Relaxed structures from a DFT study of Si on Ga's site at the Ga core of the 30° Shockley partial in GaSb (F-43m)

They can include metastable forms and reference structures, such as a clean host or a free molecule. Learned potentials proposed many of the starting structures, and made any amorphous part.

The defect in the dipole's cell (Ga287Sb288Si, charge +1), relaxed in r2SCAN:
576
Lattice="23.1983 -21.2788 1.0439 21.9976 21.2788 -0.9209 0 0 17.3492" pbc="T T T"
Sb 13.516 10.179 -0.388
Ga 31.078 11.053 -0.308
Sb 18.605 6.638 -0.197
Sb 26.126 6.624 -0.165
Ga 21.114 7.513 -0.164
Ga 28.615 7.512 -0.234
Sb 21.085 10.168 -0.177
Sb 28.59 10.16 -0.228
Ga 23.59 11.049 -0.172
Ga 16.041 11.054 -0.248
Sb 16.068 13.72 -0.219
Ga 26.091 14.589 -0.164
Sb 23.718 3.084 -0.075
Ga 18.674 3.984 -0.126
Ga 26.212 3.974 -0.105
Sb 23.592 13.704 -0.133
Ga 18.592 14.596 -0.144
Sb 26.119 17.244 -0.084
Sb 18.657 17.255 -0.055
Ga 21.179 18.154 -0.027
Sb 14.021 -0.483 0.149
Ga 16.464 0.449 0.058
Ga 23.832 0.432 0.051
Ga 14.039 -3.146 0.304
Ga 29.065 -3.102 0.263
Sb 31.691 -7.505 0.434
Sb 34.224 -3.881 0.431
Ga 11.611 -6.829 0.501
Ga 34.21 -6.57 0.535
Sb 11.63 -4.216 0.509
Sb 9.083 -7.592 0.645
Ga 6.608 -3.133 0.773
Ga 36.764 -3.035 0.931
Sb 6.649 -0.456 0.934
Ga 4.213 0.479 1.047
Sb 44.595 -0.458 1.182
Ga 42.12 0.448 1.247
Sb 4.565 3.12 1.305
Sb 36.935 -0.38 1.409
Ga 7.122 3.987 1.375
Sb 7.18 6.648 1.479
Ga 37.326 4.075 1.641
Sb 37.363 6.705 1.648
Ga 9.717 7.498 1.692
Sb 12.361 3.043 1.831
Sb 34.813 3.22 1.85
Ga 32.351 7.548 1.782
Sb 32.35 10.189 1.837
Ga 12.256 11.095 1.754
Ga 14.868 3.975 1.948
Sb 14.811 6.635 1.862
Sb 29.875 6.648 1.931
Sb 17.31 10.177 1.934
Ga 27.336 11.04 1.949
Sb 10.368 -0.676 2.004
Ga 29.956 4.002 1.978
Sb 22.372 6.625 2.014
Ga 17.329 7.518 1.956
Ga 24.871 7.508 2.003
Sb 24.839 10.16 1.993
Ga 19.825 11.054 1.989
Sb 19.839 13.713 2.028
Sb 27.331 13.69 1.985
Ga 22.349 14.597 2.047
Sb 32.518 -0.45 2.116
Sb 19.945 3.091 2.067
Sb 27.479 3.088 2.072
Ga 22.446 3.972 2.077
Sb 22.4 17.254 2.136
Ga 24.907 18.152 2.113
Sb 25.136 -0.453 2.211
Ga 20.099 0.443 2.242
Ga 27.628 0.434 2.164
Ga 22.769 -17.264 2.347
Sb 17.612 -0.451 2.288
Ga 12.737 0.436 2.262
Sb 20.264 -18.165 2.38
Sb 22.836 -14.609 2.428
Ga 25.348 -13.724 2.44
Ga 22.835 -6.639 2.44
Sb 22.774 -3.985 2.37
Ga 17.757 -3.104 2.395
Ga 25.277 -3.105 2.374
Ga 17.864 -13.701 2.492
Sb 17.857 -11.054 2.519
Sb 25.371 -11.066 2.472
Ga 20.357 -10.173 2.472
Ga 27.886 -10.188 2.52
Sb 20.333 -7.521 2.455
Sb 27.878 -7.528 2.493
Ga 15.317 -6.663 2.536
Sb 15.275 -4.009 2.482
Sb 30.351 -3.982 2.476
Ga 32.862 -3.069 2.53
Ga 30.393 -6.644 2.576
Ga 10.338 -3.265 2.615
Sb 32.941 -11.1 2.685
Ga 12.853 -10.22 2.657
Sb 12.837 -7.58 2.694
Sb 35.477 -7.502 2.739
Ga 34.8 0.684 2.667
Ga 7.826 -6.717 2.827
Sb 7.843 -4.074 2.887
Ga 38.008 -6.651 2.982
Ga 8.111 0.45 2.993
Sb 38.062 -3.985 3.072
Ga 40.613 -3.127 3.167
Sb 3.048 -0.459 3.22
Ga 0.575 0.456 3.287
Sb 40.89 -0.472 3.402
Ga 38.426 0.392 3.506
Sb 8.432 3.066 3.529
Sb 38.552 3.084 3.733
Ga 36.137 7.546 3.845
Ga 10.999 3.882 3.923
Sb 10.995 6.573 3.893
Si 33.62 4.16 3.983
Sb 33.593 6.742 3.98
Ga 13.515 7.499 4.005
Sb 13.516 10.179 3.951
Ga 31.09 11.054 4.02
Sb 31.231 3.104 4.146
Sb 18.598 6.63 4.141
Ga 28.623 7.526 4.109
Sb 28.594 10.173 4.108
Ga 16.038 11.062 4.09
Sb 16.058 13.73 4.122
Sb 16.153 3.089 4.161
Ga 18.667 3.974 4.215
Ga 26.205 3.974 4.227
Sb 26.135 6.627 4.169
Ga 21.108 7.51 4.175
Sb 21.085 10.166 4.159
Ga 23.591 11.051 4.166
Sb 23.602 13.708 4.202
Ga 18.583 14.598 4.2
Ga 26.106 14.595 4.172
Sb 26.156 17.254 4.249
Ga 31.308 0.385 4.311
Sb 23.716 3.086 4.255
Sb 18.637 17.256 4.297
Ga 21.157 18.153 4.318
Sb 21.396 -0.452 4.396
Sb 28.819 -0.438 4.391
Ga 16.295 0.445 4.427
Ga 23.881 0.435 4.371
Sb 23.997 -18.16 4.511
Ga 26.52 -17.261 4.526
Ga 21.511 -3.104 4.529
Sb 13.794 -0.478 4.544
Ga 19.035 -17.264 4.569
Sb 19.091 -14.609 4.643
Sb 26.596 -14.605 4.613
Ga 21.592 -13.718 4.606
Sb 21.605 -11.062 4.638
Ga 24.112 -10.178 4.637
Sb 24.095 -7.522 4.618
Ga 19.077 -6.649 4.626
Ga 26.606 -6.645 4.646
Sb 19.019 -3.995 4.561
Sb 26.552 -3.987 4.567
Ga 14.012 -3.127 4.645
Ga 29.061 -3.092 4.609
Ga 29.121 -13.726 4.68
Sb 29.157 -11.062 4.703
Ga 16.604 -10.191 4.7
Sb 16.581 -7.54 4.69
Sb 14.11 -11.098 4.795
Ga 31.683 -10.182 4.826
Sb 31.698 -7.504 4.77
Ga 11.549 -6.652 4.848
Sb 34.246 -3.883 4.769
Ga 34.219 -6.571 4.87
Sb 11.524 -3.983 4.861
Sb 9.075 -7.578 4.978
Ga 6.668 -3.146 5.104
Ga 36.811 -3.077 5.246
Sb 6.915 -0.48 5.211
Ga 34.89 0.687 5.169
Ga 4.415 0.452 5.337
Sb 44.508 -0.457 5.554
Ga 42.031 0.45 5.636
Sb 4.593 3.109 5.632
Sb 37.181 -0.451 5.694
Ga 7.137 3.979 5.694
Sb 7.191 6.643 5.803
Ga 37.357 4.08 5.898
Sb 34.862 3.214 6.047
Sb 37.375 6.709 6.001
Ga 9.723 7.497 6.023
Ga 12.255 11.096 6.091
Sb 12.322 3.025 6.188
Sb 14.798 6.618 6.205
Ga 32.341 7.558 6.202
Sb 32.347 10.197 6.174
Ga 14.848 3.951 6.294
Ga 29.948 4.004 6.321
Sb 22.375 6.625 6.349
Sb 29.866 6.649 6.277
Ga 17.319 7.508 6.293
Ga 24.873 7.506 6.338
Sb 17.306 10.17 6.267
Sb 24.838 10.158 6.33
Ga 19.824 11.047 6.325
Ga 27.335 11.036 6.291
Sb 27.325 13.684 6.329
Sb 32.755 -0.383 6.427
Sb 19.951 3.092 6.401
Sb 27.47 3.087 6.394
Ga 22.45 3.972 6.412
Sb 19.843 13.706 6.361
Ga 22.353 14.596 6.379
Ga 24.916 18.157 6.436
Ga 20.126 0.443 6.537
Sb 22.409 17.253 6.461
Sb 17.646 -0.456 6.558
Sb 25.1 -0.457 6.575
Ga 27.577 0.434 6.552
Sb 20.246 -18.164 6.727
Ga 22.757 -17.262 6.692
Sb 22.77 -3.987 6.712
Ga 17.759 -3.108 6.718
Ga 25.272 -3.108 6.715
Sb 22.83 -14.607 6.769
Ga 17.872 -13.696 6.827
Ga 25.341 -13.715 6.781
Sb 25.372 -11.058 6.81
Ga 20.359 -10.171 6.812
Sb 20.33 -7.52 6.799
Sb 27.89 -7.516 6.83
Ga 22.832 -6.641 6.781
Sb 15.278 -4.014 6.8
Sb 30.379 -3.956 6.81
Ga 12.57 0.42 6.763
Sb 17.859 -11.051 6.861
Ga 27.89 -10.178 6.859
Ga 15.323 -6.666 6.86
Ga 30.409 -6.625 6.909
Ga 32.896 -3.027 6.857
Sb 32.943 -11.101 7.021
Ga 12.853 -10.224 6.964
Sb 12.84 -7.586 6.957
Sb 35.472 -7.502 7.082
Ga 10.307 -3.261 7.14
Ga 7.819 -6.728 7.171
Ga 38 -6.649 7.332
Sb 7.818 -4.089 7.261
Sb 38.043 -3.983 7.438
Ga 40.587 -3.115 7.519
Sb 3.104 -0.452 7.48
Ga 7.937 0.476 7.499
Ga 0.629 0.457 7.564
Sb 10.291 -0.669 7.751
Sb 40.764 -0.45 7.798
Sb 8.392 3.088 7.887
Ga 38.279 0.484 7.952
Sb 38.489 3.144 8.081
Sb 10.984 6.58 8.235
Ga 36.118 7.577 8.189
Ga 10.977 3.894 8.273
Ga 33.616 4.035 8.306
Sb 33.631 6.681 8.317
Ga 13.509 7.501 8.343
Sb 13.516 10.179 8.287
Sb 28.591 10.158 8.447
Ga 16.041 11.054 8.425
Ga 31.078 11.053 8.357
Sb 16.172 3.087 8.496
Sb 31.169 3.116 8.492
Ga 18.674 3.985 8.548
Sb 18.605 6.638 8.477
Sb 26.125 6.624 8.509
Ga 21.114 7.513 8.511
Ga 28.614 7.51 8.461
Sb 21.085 10.168 8.498
Ga 23.59 11.049 8.504
Sb 16.068 13.72 8.454
Sb 23.591 13.704 8.542
Ga 18.592 14.596 8.53
Ga 26.091 14.589 8.511
Ga 31.4 0.471 8.565
Sb 23.717 3.084 8.591
Ga 26.211 3.973 8.563
Sb 26.118 17.244 8.59
Sb 18.656 17.255 8.62
Ga 21.178 18.155 8.648
Sb 21.343 -0.45 8.746
Sb 28.911 -0.45 8.69
Ga 16.464 0.449 8.732
Ga 23.831 0.432 8.725
Sb 24.008 -18.16 8.84
Sb 14.021 -0.483 8.823
Ga 19.005 -17.263 8.909
Ga 26.53 -17.264 8.851
Sb 26.601 -14.607 8.941
Ga 21.585 -13.721 8.947
Sb 19.007 -3.987 8.901
Sb 26.555 -3.987 8.902
Ga 21.5 -3.101 8.867
Ga 29.066 -3.101 8.941
Sb 19.081 -14.607 8.986
Ga 29.127 -13.737 9.01
Sb 21.605 -11.064 8.976
Sb 29.158 -11.07 9.037
Ga 16.6 -10.18 9.04
Ga 24.112 -10.18 8.976
Sb 16.57 -7.53 9.031
Sb 24.098 -7.524 8.955
Ga 19.066 -6.64 8.965
Ga 26.609 -6.645 8.982
Ga 14.039 -3.146 8.978
Sb 14.101 -11.057 9.135
Sb 31.692 -7.505 9.109
Sb 34.229 -3.882 9.113
Ga 31.681 -10.184 9.162
Ga 11.611 -6.829 9.175
Ga 34.21 -6.569 9.211
Sb 11.63 -4.216 9.182
Sb 9.083 -7.592 9.31
Ga 6.607 -3.133 9.448
Ga 36.774 -3.04 9.606
Sb 6.649 -0.456 9.609
Ga 4.212 0.479 9.722
Sb 44.592 -0.457 9.856
Ga 42.117 0.448 9.923
Sb 4.564 3.12 9.981
Sb 36.934 -0.394 10.086
Ga 7.12 3.987 10.05
Sb 7.179 6.648 10.153
Ga 37.315 4.063 10.3
Sb 37.359 6.699 10.336
Ga 9.716 7.497 10.367
Ga 12.255 11.094 10.428
Sb 12.362 3.043 10.505
Sb 34.833 3.218 10.491
Sb 14.812 6.635 10.537
Ga 32.354 7.572 10.485
Sb 32.344 10.206 10.503
Ga 14.869 3.975 10.623
Sb 29.884 6.637 10.613
Ga 17.329 7.518 10.63
Sb 17.31 10.178 10.609
Ga 27.338 11.04 10.625
Sb 10.368 -0.677 10.678
Sb 19.947 3.092 10.739
Sb 27.461 3.086 10.739
Ga 22.449 3.972 10.748
Ga 29.939 3.984 10.686
Sb 22.373 6.625 10.689
Ga 24.871 7.506 10.68
Sb 24.841 10.159 10.667
Ga 19.826 11.054 10.664
Sb 19.839 13.713 10.703
Sb 27.331 13.689 10.658
Ga 22.349 14.597 10.722
Sb 32.521 -0.441 10.81
Ga 27.62 0.433 10.843
Sb 22.399 17.254 10.81
Ga 24.906 18.152 10.787
Sb 25.131 -0.456 10.884
Ga 12.737 0.436 10.936
Ga 20.1 0.444 10.916
Ga 22.757 -17.265 11.02
Sb 22.772 -3.987 11.044
Ga 25.274 -3.108 11.049
Sb 17.613 -0.449 10.962
Sb 20.249 -18.165 11.052
Sb 22.833 -14.61 11.104
Ga 25.345 -13.726 11.115
Sb 25.369 -11.068 11.147
Ga 20.356 -10.173 11.147
Sb 20.332 -7.522 11.13
Ga 22.834 -6.64 11.114
Ga 17.757 -3.102 11.069
Ga 17.854 -13.702 11.17
Sb 17.857 -11.054 11.196
Ga 27.885 -10.189 11.194
Sb 27.877 -7.53 11.168
Ga 15.318 -6.659 11.21
Sb 15.276 -4.006 11.156
Sb 30.352 -3.983 11.153
Ga 32.861 -3.061 11.206
Ga 12.852 -10.216 11.338
Ga 30.392 -6.644 11.25
Ga 10.338 -3.266 11.289
Ga 34.809 0.706 11.334
Sb 32.941 -11.101 11.36
Sb 12.838 -7.576 11.368
Sb 35.476 -7.504 11.415
Ga 7.828 -6.72 11.498
Sb 7.843 -4.077 11.559
Ga 38.009 -6.656 11.657
Sb 38.064 -3.994 11.747
Ga 8.111 0.449 11.668
Ga 40.612 -3.127 11.843
Sb 3.046 -0.459 11.895
Ga 0.573 0.456 11.961
Sb 40.887 -0.472 12.077
Ga 38.422 0.392 12.181
Sb 8.432 3.065 12.204
Sb 38.534 3.085 12.41
Ga 36.113 7.567 12.521
Ga 10.999 3.882 12.597
Sb 10.995 6.572 12.568
Sb 13.516 10.179 12.626
Ga 33.619 4.168 12.661
Sb 33.594 6.776 12.654
Ga 13.515 7.499 12.679
Ga 31.091 11.058 12.696
Sb 16.156 3.09 12.836
Sb 31.207 3.087 12.829
Sb 18.598 6.631 12.816
Sb 26.138 6.626 12.844
Ga 21.109 7.51 12.85
Ga 28.628 7.523 12.784
Sb 21.086 10.166 12.834
Sb 28.597 10.171 12.783
Ga 16.038 11.062 12.766
Ga 23.593 11.05 12.84
Sb 16.058 13.729 12.799
Ga 26.107 14.595 12.846
Sb 23.713 3.086 12.93
Ga 18.671 3.975 12.89
Ga 26.2 3.972 12.902
Sb 23.603 13.708 12.876
Ga 18.582 14.597 12.876
Sb 26.156 17.254 12.923
Ga 23.88 0.435 13.046
Ga 31.271 0.405 12.983
Sb 18.637 17.256 12.973
Ga 21.156 18.153 12.994
Sb 21.395 -0.45 13.07
Sb 28.803 -0.46 13.064
Ga 16.297 0.446 13.102
Sb 23.988 -18.16 13.184
Ga 19.017 -17.269 13.246
Ga 26.514 -17.262 13.2
Sb 19.021 -3.991 13.236
Sb 26.543 -3.998 13.241
Ga 21.512 -3.102 13.203
Sb 13.795 -0.476 13.218
Sb 19.085 -14.612 13.318
Sb 26.594 -14.606 13.288
Ga 21.586 -13.722 13.281
Sb 21.601 -11.066 13.313
Ga 24.108 -10.183 13.312
Sb 24.089 -7.528 13.293
Ga 26.6 -6.653 13.321
Ga 19.08 -6.642 13.3
Ga 14.012 -3.125 13.32
Ga 29.047 -3.105 13.283
Ga 29.119 -13.728 13.355
Sb 29.156 -11.063 13.377
Ga 16.61 -10.176 13.375
Sb 16.586 -7.53 13.364
Sb 31.697 -7.505 13.444
Sb 34.246 -3.883 13.443
Sb 14.123 -11.081 13.469
Ga 31.682 -10.183 13.501
Ga 11.549 -6.65 13.522
Ga 34.217 -6.57 13.544
Sb 11.525 -3.981 13.536
Sb 9.074 -7.575 13.653
Ga 6.67 -3.15 13.779
Ga 34.896 0.701 13.849
Ga 36.814 -3.083 13.92
Sb 6.916 -0.482 13.885
Ga 4.416 0.451 14.011
Sb 44.506 -0.457 14.23
Ga 42.029 0.45 14.31
Sb 4.592 3.109 14.305
Sb 37.177 -0.463 14.364
Ga 7.136 3.978 14.367
Sb 7.191 6.643 14.478
Ga 37.342 4.068 14.592
Sb 37.369 6.702 14.662
Ga 9.723 7.497 14.697
Sb 34.875 3.199 14.759
Ga 32.347 7.581 14.846
Ga 12.255 11.096 14.765
Sb 12.322 3.025 14.862
Sb 14.799 6.618 14.88
Sb 29.877 6.642 14.946
Sb 17.307 10.169 14.943
Sb 32.342 10.213 14.858
Ga 14.849 3.951 14.968
Ga 29.93 3.989 14.965
Sb 22.376 6.625 15.024
Ga 17.319 7.507 14.968
Ga 24.875 7.505 15.01
Sb 24.84 10.157 15.005
Ga 19.824 11.047 15
Ga 27.337 11.036 14.963
Sb 19.844 13.705 15.035
Sb 27.326 13.684 15.004
Sb 32.745 -0.383 15.08
Sb 19.953 3.092 15.078
Sb 27.454 3.086 15.077
Ga 22.454 3.973 15.09
Ga 22.354 14.595 15.053
Sb 22.41 17.253 15.136
Ga 24.917 18.157 15.111
Sb 17.647 -0.454 15.234
Ga 20.127 0.443 15.213
Ga 27.571 0.433 15.221
Sb 25.096 -0.459 15.251
Sb 20.237 -18.163 15.404
Ga 22.749 -17.264 15.368
Sb 22.827 -14.608 15.443
Sb 22.768 -3.989 15.387
Ga 17.76 -3.106 15.394
Ga 25.269 -3.11 15.389
Ga 12.57 0.42 15.438
Ga 17.861 -13.698 15.499
Ga 25.339 -13.717 15.455
Sb 17.859 -11.052 15.534
Sb 25.37 -11.06 15.484
Ga 20.357 -10.172 15.487
Ga 27.888 -10.181 15.534
Sb 20.329 -7.521 15.474
Sb 27.887 -7.519 15.504
Ga 15.324 -6.662 15.535
Ga 22.831 -6.642 15.456
Sb 15.279 -4.011 15.476
Sb 30.374 -3.962 15.481
Ga 32.887 -3.021 15.524
Ga 12.851 -10.219 15.634
Sb 12.841 -7.581 15.633
Ga 30.406 -6.628 15.583
Sb 32.943 -11.101 15.696
Sb 35.471 -7.502 15.756
Ga 7.822 -6.731 15.85
Ga 10.308 -3.261 15.815
Sb 7.82 -4.091 15.937
Ga 37.999 -6.648 16.01
Sb 38.041 -3.982 16.116
Ga 40.585 -3.115 16.194
Sb 3.105 -0.452 16.155
Ga 0.629 0.457 16.238
Ga 7.938 0.476 16.174
Sb 10.291 -0.669 16.427
Sb 40.763 -0.45 16.474
Ga 38.278 0.486 16.611
Sb 8.392 3.088 16.56
Sb 38.493 3.145 16.766
Ga 36.117 7.577 16.846
Ga 10.976 3.894 16.946
Sb 10.984 6.58 16.91
Ga 33.616 4.035 16.966
Sb 33.631 6.68 16.968
Ga 13.509 7.501 17.018
Sb 31.168 3.115 17.143
Ga 31.398 0.471 17.217
Sb 16.172 3.087 17.171
Sb 28.91 -0.451 17.359
Sb 21.343 -0.45 17.422
Sb 24.009 -18.16 17.512
Ga 26.531 -17.264 17.525
Ga 21.501 -3.101 17.542
Ga 19.009 -17.263 17.597
Sb 26.601 -14.608 17.615
Ga 21.585 -13.72 17.621
Sb 24.098 -7.524 17.63
Ga 19.066 -6.64 17.64
Sb 19.007 -3.987 17.576
Sb 26.555 -3.988 17.576
Sb 19.082 -14.607 17.656
Ga 29.128 -13.737 17.685
Sb 21.605 -11.064 17.651
Sb 29.158 -11.07 17.712
Ga 16.6 -10.18 17.711
Ga 24.112 -10.18 17.651
Sb 16.571 -7.53 17.705
Ga 26.609 -6.645 17.656
Sb 14.101 -11.057 17.804
Ga 31.681 -10.184 17.836
